First-principles data

## In2GaAlSb2As2 (Pmm2)
PBEsol results
maximum zone-centre vibrational frequency of the computational cell: 315.9 cm⁻¹
E_mix (ref. In2GaAlSb4 and In2GaAlAs4, both Pmm2): 25.63 meV/atom

## ordered Mg0.5Cd0.5GeP2 (I-4)
PBEsol results
maximum zone-centre vibrational frequency of the computational cell: 379.9 cm⁻¹
E_mix (ref. CdGeP2 and MgGeP2, both I-42d): -1.776 meV/atom
hole effective mass (harmonic mean over directions): 0.249 m0

## ordered Al0.5Ga0.5P (P-4m2)
SCAN results
maximum zone-centre vibrational frequency of the computational cell: 439.2 cm⁻¹
E_mix (ref. AlP and GaP, both F-43m): 2.627 meV/atom

## In1 K1 Se2 (I-42d)
PBE results
maximum zone-centre vibrational frequency of the computational cell: 208.7 cm⁻¹

## ordered SiSe0.25S1.75, freestanding sheet
PET-OMAD-S (machine-learned potential) results
maximum zone-centre vibrational frequency of the computational cell: 600.7 cm⁻¹
mixing energy relative to isostructural SiS2 and SiSe2 sheets: 1.745 meV/atom

## CuAu-ordered In0.5Ga0.5P
PBEsol results
maximum zone-centre vibrational frequency of the computational cell: 362.6 cm⁻¹

## Al2 In2 O1 S5 (C2)
MACE-MPA-0 (machine-learned potential) results
maximum zone-centre vibrational frequency of the computational cell: 383.9 cm⁻¹
E_mix (ref. InAlO3 and InAlS3, both R32): 82.38 meV/atom

## Ag4 O1 S1 (P-43m)
LDA results
maximum zone-centre vibrational frequency of the computational cell: 554.5 cm⁻¹

## Se2 Zr1, freestanding sheet
PBE results
maximum zone-centre vibrational frequency of the computational cell: 250.9 cm⁻¹

## B4 N3 P1, freestanding sheet
GFN1-xTB (tight binding) results
maximum zone-centre vibrational frequency of the computational cell: 1221 cm⁻¹

## NaBiO3 (R-3c)
AM05 results
maximum zone-centre vibrational frequency of the computational cell: 575.5 cm⁻¹

## cubic K2AgSbCl6
PBE results
maximum zone-centre vibrational frequency of the computational cell: 266.9 cm⁻¹